First-principles data

| crystal | space group | system | theory | mean density of states in a window of roughly ±0.2 eV centred on E_F [states/eV per atom] | spin polarisation in the vicinity of the Fermi level [%] | maximum local spin moment [μ_B] |
|---|---|---|---|---|---|---|
| RuCo₃Ni₂ intermetallic | P3m1 | (112̄0) face, 5.1 Å film | PBEsol | 1.461 | -56.90 | 1.917 |